Computed values

formula; space group; system; method; remark; result
NaAuS4O14; P21/c; (10-1) surface, ending in half a plane of O over O, S, 2 O, half a plane of O, S, half a plane of O, O, O, NaAu, O, S, O, O, 2 O, half a plane of O and S, from the bulk band edges; DFT (r2SCAN); -; ionization energy 9.23 eV
F4Pt; Fdd2; Tm substituting for Pt, under the most favorable growth conditions for the defect; r2SCAN with HSE06 band edges; further charges may be stable; E_form (E_F at midgap) 2.11 eV
Mg3TeSe2; Cc; F on Te's site, in the growth that favours it most; r2SCAN+rVV10 with HSE06 band edges; -; E_form (E_F at midgap) 1.35 eV
AlSeSi; R-3m; -; hybrid DFT (HSE06); -; calculated 1L band gap 2.14 eV